First-principles data

| Crystal | Case | Functional | Remark | Result |
|---|---|---|---|---|
| adsorbate-free (111) surface of CoSi2 with Si/Co/Si as its top three atomic layers | surface Co atom (bonded to 7 Si, and to Ti of the adsorbate; 0.7 Å below the adsorbate-free surface's top heavy atom) beside intact adsorbed Ti(OMe)4, coverage 0.91 per nm² | r2SCAN ΔSCF on r2SCAN+rVV10 geometries | its lab check passed, but had no case like this; its calibration, in a metal, may not carry over | Co 2p3/2 binding energy (referenced to the Fermi level, calibrated to one measured line) 778.85 eV |
| clean (0001) surface of cobalt | surface Co atom (bonded to 9 Co, and to 2 C of the adsorbate; 0.1 Å above the adsorbate-free surface's top heavy atom) beside intact adsorbed C2H4, coverage 1.19 per nm² | PBEsol ΔSCF on r2SCAN+rVV10 geometries | its calibration, in a metal, may not carry over; about the mean of a spin-split line | Co 2p3/2 binding energy (referenced to the Fermi level, calibrated to one measured line) 778.36 eV |
| hydroxylated monoclinic HfO2(-111), with 2.3 terminal OH and 2.3 bridging OH per nm² | Co atom (in C2CoNO3; bonded to N and 2 C, and to O of the surface) of the adsorbed product of the step Co(CO)3(NO) → Co(CO)2(NO)* + CO, coverage 0.76 per nm² | PBEsol ΔSCF on r2SCAN+rVV10 geometries | its lab check passed, but had no case like this; its calibration, in a metal, may not carry over; the product may have lower forms; less sure, as electrons probably drifted into a level that the hole pulls down; less sure for a transition metal in a compound | binding energy Eb of the cobalt 2p3/2 level with respect to the vacuum level of the surface without adsorbates (calibrated to one measured line) 785.70 eV |
| bare β-Si3N4(0001) | Co atom (in C12H9Co2O6; bonded to 5 C and Co; one of 2 alike) of reacted dicobalt hexacarbonyl tert-butylacetylene (split into C12H9Co2O6 (on N and Si) and H (on N)), coverage 0.67 per nm² | PBEsol ΔSCF on r2SCAN+rVV10 geometries | its lab check passed, but had no case like this; the surface is metastable, as it has a lower form; its calibration, in a metal, may not carry over; other products may be lower; less sure for a transition metal in a compound | binding energy Eb of the cobalt 2p3/2 level with respect to the vacuum level of the surface without adsorbates (calibrated to one measured line) 785.88 eV |